Computed values

A neutral cobalt monovacancy (8-fold site) in Ga3Co4Cr (P4/mmm, tetragonal) (32 atoms per supercell, pure elements as reference) was studied in TM (remark: doubtful: it includes the strain energy of another functional's geometry), where its E_f equals 0.76 eV. Within optPBE-vdW, a neutral Sn interstitial in Cd4Sn5GeO16 (P-1) (26-atom cell, from the pure elements) (remark: doubtful: it includes the strain energy of another functional's geometry) is found to have an E_f of 0.34 eV. Within MACE-MPA-0 (machine-learned potential), a neutral O interstitial in Ca2N (R-3m) (36-atom cell, N-rich) is found to have an E_f of -4.97 eV. Within r²SCAN+rVV10, a neutral zinc monovacancy (site 1 of 3) in ordered CaZn2In0.5Ga1.5 (P-4m2, tetragonal) (30 atoms per supercell, pure elements as reference) is found to have an E_f of 1.47 eV. A neutral Ga vacancy in RhZn2Ga (P4/mmm) (32-atom cell, from the pure elements) was studied in hybrid DFT (HSE06) (remark: doubtful: it includes the strain energy of another functional's geometry), where its E_f equals 0.88 eV. Neutral sodium on the calcium site in LuCaNaH6 (P-6, hexagonal) (54 atoms per supercell, pure elements as reference) was studied in MACE-MPA-0 (machine-learned potential), where its E_f equals 1.44 eV. Neutral arsenic on the cadmium site in CdBeGe2As4 (I-4, tetragonal) (32 atoms per supercell, pure elements as reference) was studied in SG4 (remark: doubtful: it includes the strain energy of another functional's geometry), where its E_f equals 1.66 eV. Within hybrid DFT (HSE06), a neutral tellurium monovacancy in Ga2HgSe3Te (P1, triclinic) (35 atoms per supercell, pure elements as reference) is found to have an E_f of 1.81 eV. A neutral zirconium monovacancy in In2Ir3Zr2 (R-3m, rhombohedral) (28 atoms per supercell, pure elements as reference) was studied in vdW-DF3-opt1 (remark: doubtful: it includes the strain energy of another functional's geometry), where its E_f equals 4.01 eV. A neutral oxygen monovacancy (site 1 of 6) in ZnO (P3m1, trigonal) (oxygen-rich, 36 atoms/cell) was studied in MACE-MPA-0 (machine-learned potential), where its E_f equals 4.27 eV. A neutral In vacancy (site 5 of 6) in In6NPAs4 (Pm) (24-atom cell, from the pure elements) was studied in DFT-PBEsol, where its E_f equals 2.33 eV. A neutral tellurium monovacancy (site 3 of 3) in Cd7S3SeTe3 (R3m, rhombohedral) (42 atoms per supercell, pure elements as reference) was studied in DFT (r2SCAN), where its E_f equals 2.37 eV. A neutral silicon monovacancy (site 3 of 4) in Sn3Si4C3 (P1, triclinic) (30 atoms per supercell, pure elements as reference) was studied in hybrid DFT (HSE06) (remark: doubtful: it includes the strain energy of another functional's geometry), where its E_f equals 0.00 eV. A neutral platinum monovacancy (site 3 of 3) in ordered PtS0.8Se1.2 (P-3m1, trigonal) (60 atoms per supercell, pure elements as reference) was studied in HSE06+D3(BJ) (remark: doubtful: it includes the strain energy of another functional's geometry), where its E_f equals 5.33 eV. A neutral hafnium monovacancy (site 2 of 3) in ZnHf5 (P4/mmm, tetragonal) (zinc-rich, 24 atoms/cell) was studied in SevenNet-0 (machine-learned potential), where its E_f equals 1.87 eV. A neutral aluminum monovacancy (next to 10 Al and 2 Ni) in Al7Ni (Fm-3m, cubic) (aluminum-rich, 64 atoms/cell) was studied in hybrid DFT (HSE06) (remark: doubtful: it includes the strain energy of another functional's geometry), where its E_f equals 0.78 eV. Within DFT-PBEsol, a neutral indium monovacancy in InAu4 (C2/m, monoclinic) (indium-rich, 30 atoms/cell) is found to have an E_f of 1.31 eV. A neutral silver monovacancy (site 1 of 3) in BiAg4Ba2As3 (P-4m2, tetragonal) (30 atoms per supercell, pure elements as reference) was studied in PET-OMat-S (machine-learned potential), where its E_f equals 0.54 eV. Neutral manganese on the calcium site (site 3 of 5) in MnCa5P4 (Cm, monoclinic) (30 atoms per supercell, pure elements as reference) was studied in hybrid DFT (HSE06) (remark: not the ground state; doubtful: it includes the strain energy of another functional's geometry), where its E_f equals 2.05 eV. A neutral Li interstitial in MgLu2TiO6 (P21/c) (40-atom cell, from the pure elements) was studied in AM05 (remark: doubtful: it includes the strain energy of another functional's geometry), where its E_f equals 1.47 eV. Within TPSS, a neutral O interstitial in Pb4SnS4Se (C2/m) (30-atom cell, from the pure elements) (remark: doubtful: it includes the strain energy of another functional's geometry) is found to have an E_f of -0.27 eV. A neutral tin monovacancy (site 7 of 7) in Sn7Si5 (Pm, monoclinic) (silicon-rich, 24 atoms/cell) was studied in DFT-PBEsol (remark: doubtful), where its E_f equals 2.62 eV. A neutral calcium monovacancy in ZnNi4Ca2P3 (P-4m2, tetragonal) (30 atoms per supercell, pure elements as reference) was studied in PET-OMAD-S (machine-learned potential), where its E_f equals 3.30 eV. Within DFT (r2SCAN), neutral interstitial lanthanum in AlCrLa3S7 (P63, hexagonal) (24 atoms per supercell, pure elements as reference) (remark: doubtful: the cells may differ in a second way, such as a distortion that only some of them made, so their differences needn't come from the stated change) is found to have an E_f of 1.73 eV.